Calculated properties

## additional Br atom in a-Ta2N, energetically preferred site, mean of the cells
r²SCAN results
remark: a most stable site has a host atom moved to another place, and a lower one may have been missed; a learned potential made the glass
nearest-neighbour distance of Br: 2.58 Å
coordination of Br: 7